First-principles data

Q: What does HSE give for a film with its surfaces parallel to the (100) planes of Fe$_{2}$Pt$_{2}$Ni$_{5}$ (about 12 Å thick (on the ordered crystal's own axes), with Pd for the outermost Ni)?
A: The magnetic moment is 1.10 μB/atom.

Q: What does HISS give for the La$_\text{V}$ defect (site 3 of 3) in V$_{5}$S$_{8}$ (space group C2/m) (1 in 10)?
A: The net spin magnetisation per cell is 16 μ_B and the maximum spin magnetic moment on a single atom is 1.933 μ_B.

Task: estimate the r2SCAN+D3(BJ) result for 4Hb-TaS$_{2}$ (space group P6$_{3}$/mmc).
Answer: lattice parameter a 3.342 angstrom and lattice parameter c 23.76 angstrom
Measurements on TaS2 (P63/mmc) find a = 3.332, c = 23.62 Å (4Hb).

Task: estimate the r²SCAN result for a (010)-oriented Rb$_{2}$HOBr surface (space group P2$_{1}$/m) (8.8 Å film).
Answer: electron affinity 1.05 eV